Calculated properties

Task: estimate the r²SCAN result for a Sb-on-Ge substitution in Ni<sub>5</sub>Ge<sub>3</sub> (P6<sub>3</sub>/mcm, #193) (1 in 12).
Answer: near-Fermi-level density of states (DOS, window half-width ≈ 0.4 eV) 0.403 states/eV per atom

Task: estimate the r²SCAN result for CrIr<sub>3</sub> (Pm-3m, #221) (remark: doubtful: the average over energy may be far from the value at the Fermi level itself, and can even change the other way).
Answer: near-Fermi-level density of states (DOS, window half-width ≈ 0.4 eV) 0.667 states/eV per atom and spin polarisation of the electronic states near the Fermi level 36.84 %